First-principles data

Compound & Case & Method & Remark & Result \\
\hline
free-standing (100) slab of tetragonal (P42/nmc) HfO$_2$ with 8 cation layers & Miller indices based on a 3.6 × 3.6 × 5.2 Å unit cell, replacement of 3 O with 2 N, 1 such per 37 Å² cell on each surface & r2SCAN on r2SCAN+rVV10 geometries & not checked against measurements; it may have no barrier to the lower form; rough, as the bare film leaves this phase; only metastable & energy to replace 3 O of the bare film with 2 N, using NH$_3$ and producing H$_2$O (negative if favored) 5.153 eV \\
Pca2_1 Hf$_{0.5}$Zr$_{0.5}$O$_2$ (011) slab in vacuum (8 cation layers) & P$_s$ along c, interleaved Hf and Zr atomic layers, each surface carrying 1 H$_2$O and the positive one donating 1 H⁺ to the negative one, counts per 37 Å² cell & r2SCAN on r2SCAN+rVV10 geometries & not checked against measurements; rough, as the bare film leaves this phase & energy change per cell on H$_2$O uptake, relative to the bare film (negative if favourable) -2.652 eV \\
Pca2_1 ZrO$_2$ (011) slab in vacuum (8 cation layers) & polar c axis, 1 × (3 O → 2 N) per 38 Å² cell on each surface & r2SCAN on r2SCAN+rVV10 geometries & not checked against measurements; includes the effect of the field from its faces' net charge; it may have no barrier to the lower form; rough, as the bare film leaves this phase; only metastable & energy to replace 3 O of the bare film with 2 N, using NH$_3$ and producing H$_2$O (negative if favored) 5.176 eV \\